WC gives SnZnAg2S4 (space group I-42m) (+0.5% biaxial strain in the (001) plane) an energy relative to the unstrained cell of 0.184 meV/atom and a mean in-plane stress, positive in tension of 0.262 GPa.
PET-OMat-S (machine-learned potential) predicts that wurtzite InN (+1.5% uniaxial strain along [1-100]) has an energy relative to the unstrained cell of 1.673 meV/atom and a uniaxial stress, positive in tension of 2.231 GPa.
OFR2 predicts that ZrAl2O5 (space group Cmcm) (+1% biaxial strain in the (001) plane) has an energy relative to the unstrained cell of 1.911 meV/atom and a mean in-plane stress, positive in tension of 3.033 GPa.
SevenNet-l3i5+D3(BJ) (machine-learned potential) gives Hg2Cd3S5 (space group R3m) (-1% uniaxial strain along [0001]) an energy relative to the unstrained cell of 0.411 meV/atom and a uniaxial stress, positive in tension of -0.501 GPa.
r2SCAN+D3(BJ)-ATM+SOC predicts that InTi3N (space group Pm-3m) (-1% biaxial strain in the (001) plane) has an energy relative to the unstrained cell of -3.160 meV/atom and a mean in-plane stress, positive in tension of 1.380 GPa.
MACE-MPA-0 (machine-learned potential) gives Cd2CaCs2S4 (space group C2/m) (-1.2% uniaxial strain along [100]) an energy relative to the unstrained cell of 0.507 meV/atom and a uniaxial stress, positive in tension of -0.453 GPa.
GGA-PBEsol gives HgMgTe2 (space group P-4m2) (+1% biaxial strain in the (001) plane) an energy relative to the unstrained cell of 0.769 meV/atom and a mean in-plane stress, positive in tension of 0.361 GPa.
PET-OMat-S+D3(BJ) (machine-learned potential) gives AgNa2Cl3 (space group Immm) (+2% biaxial strain in the (001) plane) an energy relative to the unstrained cell of 2.727 meV/atom and a mean in-plane stress, positive in tension of 1.012 GPa.